Task: estimate the r2SCAN+rVV10 on rescaled r2SCAN geometries result for a neutral missing Si atom (v_Si) in hexagonal TaSi2 in P6_222 (removed Si referred to the pure element) (remark: not checked against measurements).
Answer: formation energy E_f 2.07 eV

Q: What does r2SCAN+rVV10 give for HfO2:Y,Ta (3.12 and 3.12 cat%, respectively) in the monoclinic P21/c phase (stress-free, one quasi-random Hf30YTaO64 cell)?
A: The average clamped static dielectric constant is 17.6, the lowest principal static κ at fixed strain is 14.3, the second-largest principal static permittivity at constant strain is 18.3 and the largest eigenvalue of the static dielectric tensor at fixed strain is 20.0.

Q: What does r2SCAN+rVV10 give for the polar Pca2₁ phase of HfO2 with 12.5 cat.% Ta and N on 6.25% of anion sites (stress-free, one quasi-random Hf28Ta4O60N4 cell)?
A: The average clamped static dielectric constant is 22.6, the static dielectric constant along the long a axis at fixed strain is 20.2, the low-frequency dielectric constant along [010], clamped cell is 23.9 and the polar-axis (c) static dielectric constant, strain-clamped is 23.8.

Task: estimate the r2SCAN+rVV10 result for SiMe3F adsorbed on α-quartz SiO2(0001) with 9.7 geminal silanols per nm² (coverage 0.70 per nm², intact).
Answer: minimum nonbonded F(ads)···Si(surf) distance 3.10 Å and largest-magnitude change in Si-F bond length on adsorption (signed) 0.015 Å